Within LDA, CoPtNi<sub>3</sub>Al<sub>3</sub> in P4mm, tetragonal is found to have a density of states within about 0.2 eV of the Fermi level of 0.586 states/eV per atom.

Within HSE06, the (010) surface of YHf5N6 in C2/m (4.8 Å film) is found to have a density of states within about 0.2 eV of the Fermi level of 0.502 states/eV per atom.

Within HISS, a (10-10)-oriented Sc<sub>6</sub>MnAs<sub>2</sub> surface in P-62m, hexagonal (d<sub>slab</sub> = 12.5 Å) is found to have a density of states within about 0.2 eV of the Fermi level of 0.545 states/eV per atom.

Within HSE06, a (001)-oriented Sc<sub>2</sub>ZrN<sub>3</sub> surface in Immm, orthorhombic (d<sub>slab</sub> = 4.8 Å) is found to have a density of states within about 0.2 eV of the Fermi level of 0.238 states/eV per atom.

Within r2SCAN, a (110)-oriented Sr<sub>4</sub>Mg<sub>5</sub>La surface in P4/mmm, tetragonal (d<sub>slab</sub> = 11.5 Å) is found to have a density of states within about 0.2 eV of the Fermi level of 1.050 states/eV per atom.

a (110)-oriented ScZrIrAg surface in F-43m, cubic (d<sub>slab</sub> = 4.7 Å) was studied in r2SCAN+SOC, where its density of states within about 0.2 eV of the Fermi level equals 0.952 states/eV per atom.

a (10-10)-oriented RhCo<sub>2</sub>NiAl<sub>4</sub> surface in R-3m, rhombohedral (d<sub>slab</sub> = 3.5 Å) was studied in r2SCAN, where its density of states within about 0.2 eV of the Fermi level equals 0.474 states/eV per atom, its spin polarisation near the Fermi level equals -6.00 % and its largest spin moment on one atom equals 1.320 μB.

a (110)-oriented Li<sub>2</sub>CdTl surface in F-43m, cubic (d<sub>slab</sub> = 9.5 Å) was studied in PBEsol, where its density of states within about 0.2 eV of the Fermi level equals 0.410 states/eV per atom.

The (100) surface of VRh in Cmmm (11.5 Å film) was studied in r2SCAN+SOC, where its density of states within about 0.2 eV of the Fermi level equals 1.082 states/eV per atom.

Within HSE06, a (110)-oriented ZrCoNiSn surface in F-43m, cubic (d<sub>slab</sub> = 8.8 Å) is found to have a density of states within about 0.2 eV of the Fermi level of 0.444 states/eV per atom.

Al2PAs in P-6m2 was studied in PBEsol+D3(BJ), where its density of states within about 0.2 eV of the Fermi level equals 0.219 states/eV per atom and its mean Fermi velocity equals 5.536 10⁵ m/s.

Within PBEsol, a (110)-oriented Y<sub>2</sub>RuNi surface in P4/mmm, tetragonal (d<sub>slab</sub> = 11.9 Å) (remark: doubtful) is found to have a density of states within about 0.2 eV of the Fermi level of 0.731 states/eV per atom.

a (101)-oriented Rh<sub>4</sub>PtGa<sub>5</sub> surface in P4/mmm, tetragonal (d<sub>slab</sub> = 8.6 Å) was studied in r2SCAN+SOC, where its density of states within about 0.2 eV of the Fermi level equals 0.391 states/eV per atom.

CoPt2Al4 in R-3m was studied in HSEsol+SOC (remark: doubtful: the average over energy may be far from the value at the Fermi level itself, and can even change the other way), where its density of states within about 0.2 eV of the Fermi level equals 0.128 states/eV per atom.

Within HISS, the (101) surface of YCu4Al2 in I4/mmm (7.9 Å film) (remark: doubtful) is found to have a density of states within about 0.2 eV of the Fermi level of 0.275 states/eV per atom.

Within r2SCAN+SOC, the (0001) surface of TaSn2 in P6222 (7.4 Å film) is found to have a density of states within about 0.2 eV of the Fermi level of 0.912 states/eV per atom.

a (110)-oriented Y<sub>2</sub>InN surface in Cmcm, orthorhombic (d<sub>slab</sub> = 10.3 Å) was studied in PBEsol, where its density of states within about 0.2 eV of the Fermi level equals 0.630 states/eV per atom.

Within HSE06, Y3PtGa3Sn2 in P-62m is found to have a density of states within about 0.2 eV of the Fermi level of 0.369 states/eV per atom.

Within HSE06, a (100)-oriented LaPdGe<sub>2</sub>Si surface in I4mm, tetragonal (d<sub>slab</sub> = 6.7 Å) is found to have a density of states within about 0.2 eV of the Fermi level of 0.475 states/eV per atom.

Within r2SCAN, a (110)-oriented TiAgZnIn surface in P4mm, tetragonal (d<sub>slab</sub> = 4.2 Å) is found to have a density of states within about 0.2 eV of the Fermi level of 0.941 states/eV per atom.

Within vdW-DF-C09, a (10-10)-oriented Sr<sub>5</sub>Mg surface in R32, rhombohedral (d<sub>slab</sub> = 6.0 Å) is found to have a density of states within about 0.2 eV of the Fermi level of 0.789 states/eV per atom.

A (100) film of AuIn8Bi2 (about 8 Å thick (on the ordered crystal's own axes)) was studied in LDA (remark: doubtful), where its density of states within about 0.2 eV of the Fermi level equals 0.599 states/eV per atom.

a (110)-oriented TiSe surface in Pnma, orthorhombic (d<sub>slab</sub> = 4.5 Å) was studied in r2SCAN, where its density of states within about 0.2 eV of the Fermi level equals 1.049 states/eV per atom.

The (100) surface of CaPtAl in Pnma (14.2 Å film) was studied in HSEsol, where its density of states within about 0.2 eV of the Fermi level equals 0.473 states/eV per atom.

A thin (11-20)-oriented layer of HfZrBiSb (approximately 10 Å thick, with Pb on the outermost Bi sites) was studied in rMS-RPBEl, where its density of states within about 0.2 eV of the Fermi level equals 0.650 states/eV per atom.

a (001)-oriented BaNiSn surface in P2<sub>1</sub>3, cubic (d<sub>slab</sub> = 10.3 Å) was studied in optB86b-vdW, where its density of states within about 0.2 eV of the Fermi level equals 0.658 states/eV per atom.

Within TM, a (110) film of Mg2AuAg (about 9 Å thick, with Cd for the outermost Ag) (remark: doubtful) is found to have a density of states within about 0.2 eV of the Fermi level of 0.316 states/eV per atom.

Within r2SCAN, a thin (11-20)-oriented layer of YPd<sub>2</sub>Sb (around 11 Å in thickness, indices relative to the ordered structure's axes) is found to have a density of states within about 0.2 eV of the Fermi level of 0.551 states/eV per atom.

Within HSE06, a (110)-oriented Nb<sub>4</sub>Mo surface in I4/m, tetragonal (d<sub>slab</sub> = 5.1 Å) is found to have a density of states within about 0.2 eV of the Fermi level of 1.010 states/eV per atom.

Within PBEsol, a (110)-oriented cubic UNi<sub>2</sub>Sn surface (d<sub>slab</sub> = 9.0 Å) is found to have a density of states within about 0.2 eV of the Fermi level of 1.831 states/eV per atom, a spin polarisation near the Fermi level of 59.63 % and a largest spin moment on one atom of 1.818 μB.

Within PBEsol, a (001)-oriented SrCuSn<sub>2</sub> surface in Cmcm, orthorhombic (d<sub>slab</sub> = 4.5 Å) is found to have a density of states within about 0.2 eV of the Fermi level of 0.797 states/eV per atom.

a (10-10)-oriented Ni<sub>3</sub>Sn surface in P6<sub>3</sub>/mmc, hexagonal (d<sub>slab</sub> = 13.6 Å) was studied in vdW-DF3-opt2, where its density of states within about 0.2 eV of the Fermi level equals 0.900 states/eV per atom.